Q: What does optB88-vdW give for O substituting for N (site 1 of 4) in rhombohedral ordered In0.75Al0.25N (space group R3m) (1 of 16 replaced)?
A: The theoretical HOMO-LUMO energy gap ΔE_HL is 0.000 eV.

Q: What does r2SCAN meta-GGA give for Sn substituting for As (next to 1 Al and 3 In) in rhombohedral ordered In0.5Al0.5As (space group R3m) (Sn doping level: 25%)?
A: The theoretical HOMO-LUMO energy gap ΔE_HL is 0.000 eV.

Q: What does PBE+D4 give for Sb substituting for S in a sheet of InS (indium(II) sulfide) (Sb doping level: 25%)?
A: The theoretical HOMO-LUMO energy gap ΔE_HL is 0.000 eV.

Q: What does HSEsol give for a neutral vacant Zn site in a sheet of ZnIn2S4 (zinc thioindate) (28-atom host supercell)?
A: The theoretical HOMO-LUMO energy gap ΔE_HL is 0.096 eV, the M_tot per cell is 2 Bohr magnetons and the highest spin magnetic moment among all atomic sites is 0.422 Bohr magnetons.